Simulation summary

Calculations on Gd2Si2O7 [P21/c] with BEEF-vdW yield an E_form of -3.19 eV per atom.
With r²SCAN, we obtain for MgZr4N5 [I4/m] an E_form of -1.83 eV per atom.
Calculations on AgIrS2 [P21/m] with r²SCAN+rVV10 yield an E_form of -0.37 eV per atom.
With r²SCAN, we obtain for La7TiNb24O72 [P1] an E_form of -3.08 eV per atom.
Calculations on Co3Ga2Ge [Cmmm, #65] (treated as non-magnetic) with r²SCAN yield an E_form of -0.04 eV per atom.
Calculations on In2SiSe [I-42d, #122] with r²SCAN+rVV10 yield an E_form of -0.24 eV per atom.
With r²SCAN, we obtain for Mg16Co15PdGe16 [I-42m, #121] an E_form of -0.22 eV per atom.
Calculations on ThW2SiC [Cmcm, #63] with r²SCAN yield an E_form of -0.43 eV per atom.
With r²SCAN+rVV10, we obtain for Cu2SnSeS2 [Cmc21, #36] an E_form of -0.39 eV per atom.
Calculations on Li5InSe4 [Pmmn, #59] with r²SCAN+rVV10 yield an E_form of -1.23 eV per atom.
With r²SCAN, we obtain for Pt3GaB [R32, #155] an E_form of -0.45 eV per atom.
Calculations on CdAlBO4 [I-4, #82] with r²SCAN+rVV10 yield an E_form of -2.52 eV per atom.
Calculations on YWB4 [Pbam, #55] (treated as non-magnetic) with r²SCAN+rVV10 yield an E_form of -0.65 eV per atom.
Calculations on Au2HfAl [Fm-3m, #225] with r²SCAN yield an E_form of -0.53 eV per atom.
With r²SCAN+rVV10, we obtain for Sc3MgAl [Cmcm, #63] an E_form of -0.23 eV per atom.
Calculations on Zr6Pb2O [P4/mnc] with r²SCAN yield an E_form of -0.77 eV per atom.
Calculations on Y2Se3 [Fddd, #70] with r²SCAN yield an E_form of -2.20 eV per atom.
Calculations on Zr2SnN [P63/mmc] with r²SCAN yield an E_form of -1.22 eV per atom.
With r²SCAN, we obtain for Y2Co2In [P4/mbm, #127] an E_form of -0.25 eV per atom.
With r²SCANh, we obtain for CrN2 [P63/mmc, #194] an E_form of -0.17 eV per atom.
Calculations on Sr6ZrO8 [Fm-3m, #225] with HSE06 yield an E_form of -2.97 eV per atom.
With r²SCAN+U, we obtain for BaCrTeO6 [C2, #5] an E_form of -2.08 eV per atom.
Calculations on Zr3N4 [Cmcm, #63] with r²SCAN yield an E_form of -1.78 eV per atom.
With r²SCAN0, we obtain for Y11Al20MoO48 [F222, #22] an E_form of -3.56 eV per atom.